A Zn atom (neighbours O at 1.94, 1.95, 1.98 and 2.08 Å; nearest metal Zn at 2.69 Å) in In-Zn-O in the amorphous phase (In:Zn at. ratio 1:5) (pristine, quenched model 3) was studied in DFT (r2SCAN) (remark: not checked against measurements; a learned potential made the glass), where its initial-state Zn 1s core-level binding energy shift relative to the Zn average in the defect-free film equals 0.12 eV.
Within DFT (r2SCAN), a Zn atom (neighbours O at 1.90, 1.97, 1.98 and 2.00 Å; nearest metal Zn at 2.68 Å) in amorphous In-Ga-Zn oxide (In:Ga:Zn = 5:1:3) (defect-free, quenched sample 6) (remark: not checked against measurements; a learned potential made the glass) is found to have an initial-state Zn 1s core-level binding energy shift relative to the Zn average in the defect-free film of 0.03 eV.
A Zn atom (bonded to 4 O; 1.77 Å from the defect) at an O vacancy (charge +2; the missing O was bonded to 3 Zn; nearest metals Zn at 1.8 Å, Zn at 1.9 Å, Ga at 3.0 Å, Ga at 3.1 Å and Ga at 3.2 Å) in amorphous Ga-Zn oxide (Ga:Zn = 1:2) was studied in DFT (r2SCAN) (remark: not checked against measurements; a learned potential made the glass; includes a lasting rearrangement of the glass; without the cell's charged background, about 0.2 eV higher per unit of positive charge; with the core hole its sign may differ), where its initial-state Zn 1s core-level binding energy shift relative to the Zn average in the defect-free film equals 0.87 eV and its initial-state ΔBE(Zn 1s) vs. the same atom without the defect equals 0.96 eV.
A Zn atom (bonded to 4 O; 3.90 Å from the defect) at an O vacancy (charge 0; the missing O was bonded to 2 In and 1 Zn; nearest metals In at 1.9 Å, Zn at 2.3 Å, Zn at 2.6 Å, In at 2.7 Å and Zn at 3.2 Å) in amorphous 2:1:2 indium-gallium-zinc oxide was studied in DFT (r2SCAN) (remark: not checked against measurements; a learned potential made the glass; it may ionize in a larger cell; with the core hole its sign may differ), where its initial-state Zn 1s core-level binding energy shift relative to the Zn average in the defect-free film equals -0.32 eV and its initial-state ΔBE(Zn 1s) vs. the same atom without the defect equals -0.34 eV.
A Zn atom (bonded to 5 O; 3.98 Å from the defect) at an O vacancy (charge +2; the missing O was bonded to 4 In; nearest metals In at 2.3 Å, In at 2.4 Å, In at 2.5 Å, In at 2.8 Å and Zn at 3.4 Å) in In-Zn-O in the amorphous phase (In:Zn at. ratio 2:1) was studied in DFT (r2SCAN) (remark: not checked against measurements; a learned potential made the glass; without the cell's charged background, about 0.2 eV higher per unit of positive charge; with the core hole its sign may differ), where its initial-state Zn 1s core-level binding energy shift relative to the Zn average in the defect-free film equals 0.10 eV and its initial-state ΔBE(Zn 1s) vs. the same atom without the defect equals 0.01 eV.
Within DFT (r2SCAN), a Zn atom (bonded to 4 O; 3.56 Å from the defect) at an O vacancy (charge +2; the missing O was bonded to 4 Zn; nearest metals Zn at 2.0 Å, Zn at 2.2 Å, Zn at 2.6 Å, Zn at 2.9 Å and Zn at 3.3 Å) in Ga-Zn-O in the amorphous phase (Ga:Zn at. ratio 1:5) (remark: not checked against measurements; a learned potential made the glass; without the cell's charged background, about 0.2 eV higher per unit of positive charge; with the core hole its sign may differ) is found to have an initial-state Zn 1s core-level binding energy shift relative to the Zn average in the defect-free film of 0.00 eV and an initial-state ΔBE(Zn 1s) vs. the same atom without the defect of 0.43 eV.
Within DFT (r2SCAN), a Zn atom (neighbours O at 1.95, 1.96, 1.97 and 2.05 Å; nearest metal Zn at 3.03 Å) in In-Zn-O in the amorphous phase (In:Zn at. ratio 1:1) (pristine, quenched model 7) (remark: not checked against measurements; a learned potential made the glass) is found to have an initial-state Zn 1s core-level binding energy shift relative to the Zn average in the defect-free film of 0.00 eV.
Within DFT (r2SCAN), a Zn atom (neighbours O at 1.88, 2.03, 2.03 and 2.15 Å; nearest metal Ga at 2.82 Å; 2.36 Å from the defect) at an O vacancy (charge +2; the missing O was bonded to 1 Ga and 2 Zn; nearest metals Ga at 2.2 Å, Zn at 2.4 Å, Zn at 2.6 Å, Ga at 3.2 Å and Ga at 3.5 Å) in amorphous 1:4:1 indium-gallium-zinc oxide (remark: not checked against measurements; a learned potential made the glass; includes a lasting rearrangement of the glass; without the cell's charged background, about 0.2 eV higher per unit of positive charge; with the core hole its sign may differ) is found to have an initial-state Zn 1s core-level binding energy shift relative to the Zn average in the defect-free film of 1.12 eV and an initial-state ΔBE(Zn 1s) vs. the same atom without the defect of 1.10 eV.
A Zn atom (bonded to 4 O; 3.52 Å from the defect) at an O vacancy (charge +2; the missing O was bonded to 2 Ga and 2 Zn; nearest metals Zn at 2.1 Å, Ga at 2.5 Å, Zn at 2.5 Å, Ga at 3.3 Å and Ga at 3.3 Å) in amorphous 1:3:6 indium-gallium-zinc oxide was studied in DFT (r2SCAN) (remark: not checked against measurements; a learned potential made the glass; includes a lasting rearrangement of the glass; without the cell's charged background, about 0.2 eV higher per unit of positive charge; with the core hole its sign may differ), where its initial-state Zn 1s core-level binding energy shift relative to the Zn average in the defect-free film equals -0.03 eV and its initial-state ΔBE(Zn 1s) vs. the same atom without the defect equals -0.39 eV.
A Zn atom (bonded to 4 O; 3.46 Å from the defect) at interstitial H (charge -1; as H on metal; nearest metals Zn at 1.6 Å, Zn at 1.7 Å, Zn at 2.7 Å, In at 2.9 Å and Zn at 3.2 Å) in In-Zn-O in the amorphous phase (In:Zn at. ratio 1:3) was studied in DFT (r2SCAN) (remark: not checked against measurements; a learned potential made the glass; usually not the lowest form at this charge; includes a lasting rearrangement of the glass; without the cell's charged background, about 0.2 eV higher per unit of positive charge; with the core hole its sign may differ), where its initial-state Zn 1s core-level binding energy shift relative to the Zn average in the defect-free film equals -0.18 eV and its initial-state ΔBE(Zn 1s) vs. the same atom without the defect equals -0.10 eV.
Within DFT (r2SCAN), a Zn atom (bonded to 4 O; to 3 O without the defect; 3.70 Å from the defect) at an O vacancy holding two H (charge +2; as one H on metal and a hydroxyl; the missing O was bonded to 2 In and 1 Zn; nearest metals Zn at 1.9 Å, In at 2.0 Å, In at 2.0 Å, In at 3.2 Å and Zn at 3.9 Å) in In-Zn-O in the amorphous phase (In:Zn at. ratio 1:2) (remark: not checked against measurements; a learned potential made the glass; without the cell's charged background, about 0.2 eV higher per unit of positive charge; with the core hole its sign may differ) is found to have an initial-state Zn 1s core-level binding energy shift relative to the Zn average in the defect-free film of 0.49 eV and an initial-state ΔBE(Zn 1s) vs. the same atom without the defect of -0.19 eV.
Within DFT (r2SCAN), a Zn atom (with a share of the trapped electrons; neighbours O at 1.98, 1.98 and 2.16 Å; nearest metal Zn at 2.51 Å; 1.51 Å from the defect) at an O vacancy (charge 0; the missing O was bonded to 1 In and 3 Zn; nearest metals Zn at 1.5 Å, Zn at 1.6 Å, Zn at 1.6 Å, In at 2.4 Å and Zn at 3.6 Å) in amorphous In-Ga-Zn oxide (In:Ga:Zn = 1:1:4) (remark: not checked against measurements; a learned potential made the glass; with the core hole its sign may differ) is found to have an initial-state Zn 1s core-level binding energy shift relative to the Zn average in the defect-free film of 1.16 eV and an initial-state ΔBE(Zn 1s) vs. the same atom without the defect of 0.97 eV.
A Zn atom (bonded to 4 O; 3.03 Å from the defect) at an O vacancy holding one H (charge -1; as H on metal; the missing O was bonded to 2 In and 2 Zn; nearest metals Zn at 1.8 Å, In at 1.9 Å, In at 1.9 Å, Zn at 2.5 Å and Zn at 3.1 Å) in amorphous 5:1:6 indium-gallium-zinc oxide was studied in DFT (r2SCAN) (remark: not checked against measurements; a learned potential made the glass; the structure isn't a minimum in HSE06; metals trap two of the electrons, and in HSE06 such forms are almost never as stable as charge +1; without the cell's charged background, about 0.2 eV higher per unit of positive charge; with the core hole its sign may differ), where its initial-state Zn 1s core-level binding energy shift relative to the Zn average in the defect-free film equals 0.53 eV and its initial-state ΔBE(Zn 1s) vs. the same atom without the defect equals 0.23 eV.
Within DFT (r2SCAN), a Zn atom (bonded to 4 O; 3.55 Å from the defect) at interstitial H (charge -1; as a hydroxyl; nearest metals Ga at 2.4 Å, Ga at 2.6 Å, Ga at 2.9 Å, Zn at 3.0 Å and Ga at 3.1 Å) in Ga-Zn-O in the amorphous phase (Ga:Zn at. ratio 2:1) (remark: not checked against measurements; a learned potential made the glass; metals trap two of the electrons; without the cell's charged background, about 0.2 eV higher per unit of positive charge; with the core hole its sign may differ) is found to have an initial-state Zn 1s core-level binding energy shift relative to the Zn average in the defect-free film of 0.26 eV and an initial-state ΔBE(Zn 1s) vs. the same atom without the defect of -0.01 eV.
Within DFT (r2SCAN), a Zn atom (bonded to 4 O and 1 H; to 4 O without the defect; 1.92 Å from the defect) at an O vacancy holding one H (charge +1; as H on metal; the missing O was bonded to 1 In, 1 Ga and 1 Zn; nearest metals In at 1.7 Å, Zn at 2.1 Å, Ga at 2.4 Å, In at 3.2 Å and In at 3.4 Å) in amorphous 2:3:1 indium-gallium-zinc oxide (remark: not checked against measurements; a learned potential made the glass; includes a lasting rearrangement of the glass; without the cell's charged background, about 0.2 eV higher per unit of positive charge; with the core hole its sign may differ) is found to have an initial-state Zn 1s core-level binding energy shift relative to the Zn average in the defect-free film of -0.05 eV and an initial-state ΔBE(Zn 1s) vs. the same atom without the defect of 0.13 eV.
Within DFT (r2SCAN), a Zn atom (bonded to 5 O; to 4 O without the defect; 1.85 Å from the defect) at an O vacancy (charge +2; the missing O was bonded to 2 In and 2 Zn; nearest metals Zn at 1.8 Å, In at 2.3 Å, In at 2.3 Å, Zn at 2.8 Å and Ga at 3.3 Å) in amorphous 1:1:2 indium-gallium-zinc oxide (remark: not checked against measurements; a learned potential made the glass; without the cell's charged background, about 0.2 eV higher per unit of positive charge; with the core hole its sign may differ) is found to have an initial-state Zn 1s core-level binding energy shift relative to the Zn average in the defect-free film of 0.04 eV and an initial-state ΔBE(Zn 1s) vs. the same atom without the defect of -0.01 eV.